First-principles data

amorphous InGaZnO₄ surface at a coverage of 6.9 OH per nm², surface Zn atom (bonded to 3 O, and to S of the adsorbate; 3.3 Å below the adsorbate-free surface's top heavy atom) beside reacted H2S (split into SH (on Zn) and H (on O)), coverage 0.86 per nm² | PBEsol ΔSCF on r2SCAN+rVV10 geometries (remark: its lab check passed, but had no case like this; one small patch, and a learned potential made the glass; the surface is metastable, as it has a lower form; its calibration, in a metal, may not carry over; other products may be lower) | core-level Zn 2p3/2 binding energy (from the vacuum level of the adsorbate-free surface, calibrated to one measured line): 1025.84 eV
ZnO(0001) (wurtzite, hydroxylated, 5.6 bridging OH/nm²), surface Zn atom (bonded to 4 O; 1.2 Å below the adsorbate-free surface's top heavy atom; one of 4 alike) beside reacted SiMe3Cl (split into C3H9Si (on O) and Cl (on Zn)), coverage 0.92 per nm² | HSE06 ΔSCF on r2SCAN+rVV10 geometries (remark: its lab check passed, but had no case like this; the slab has an unscreened polarization field; the slab's own field lowers the top's lines by roughly 0.2 eV against the substrate's; its calibration, in a metal, may not carry over; other products may be lower) | core-level Zn 2p3/2 binding energy (from the vacuum level of the adsorbate-free surface, calibrated to one measured line): 1024.53 eV